Calculated properties

We ran GGA-PBEsol on P21/c ZrO2 with 6.25% of the cations replaced by Sb, charge-balanced by O vacancies at 1.56% site concentration (zero pressure, one Zr30Sb2O63 SQS) (remark: not checked against measurements) and found that its energy relative to the polar orthorhombic Pca2_1 phase is -37.8 meV per formula unit.
When antipolar HfO2 (orthorhombic, Pbca, No. 61) with cation-site occupancies of 12.5% Al and 6.25% Ge and a compensating O-site vacancy fraction of 3.12% (zero pressure, one Hf26Al4Ge2O62 SQS) is calculated with GGA-PBEsol (remark: not checked against measurements; the polar phase is strongly distorted), the energy relative to the polar orthorhombic Pca2_1 phase is 3.1 meV per formula unit.
We ran HSE06 on r2SCAN+rVV10 geometries on Pbcn-HfO2 containing 3.12 at.% Gd (cation basis) and 1.56 at.% F (anion basis) (zero pressure, one Hf31GdO63F SQS) (remark: not checked against measurements) and found that its energy relative to the polar orthorhombic Pca2_1 phase is 1.6 meV per formula unit.
When Ga/Ta co-doped orthorhombic Pbcn Hf0.5Zr0.5O2 with 12.5% Ga and 12.5% Ta on the cation sites (zero pressure, one Hf12Zr12Ga4Ta4O64 SQS) is calculated with r2SCAN+rVV10 (remark: not checked against measurements), the energy relative to the polar orthorhombic Pca2_1 phase is 17.4 meV per formula unit.
When Gd/Ta co-doped orthorhombic Pbcn Hf0.5Zr0.5O2 with 6.25% Gd and 6.25% Ta on the cation sites (zero pressure, one Hf14Zr14Gd2Ta2O64 SQS) is calculated with HSE06 on r2SCAN+rVV10 geometries (remark: not checked against measurements), the energy relative to the polar orthorhombic Pca2_1 phase is 15.3 meV per formula unit.
When tetragonal HfO2 in P42/nmc with La at 3.12% and Gd at 3.12% of the cation sites and O vacancies at 1.56% of the O sites for charge neutrality (zero pressure, one Hf30LaGdO63 SQS) is calculated with GGA-PBEsol (remark: the same calculation in r2SCAN+rVV10 missed its lab check; the tetragonal cell is distorted, and is tetragonal only on average), the energy relative to the polar orthorhombic Pca2_1 phase is 18.1 meV per formula unit.
When antipolar orthorhombic (Pbca) HfO2 with Zr on 75% of the cation sites, with the dopants filling adjacent cation planes in turn, normal to the polar phase's a axis (Zr24Hf8O64 supercell, zero stress) is calculated with r2SCAN+rVV10 (remark: not checked against measurements), the energy relative to the polar orthorhombic Pca2_1 phase is -15.5 meV per formula unit.
When P21/c Hf0.5Zr0.5O2 with 18.8% of the cations replaced by Er, charge-balanced by O vacancies at 4.69% site concentration (zero pressure, one Hf13Zr13Er6O61 SQS) is calculated with r2SCAN meta-GGA (remark: not checked against measurements; the polar phase is strongly distorted; a more distorted form of the stress-free polar phase is lower), the energy relative to the polar orthorhombic Pca2_1 phase is -26.4 meV per formula unit.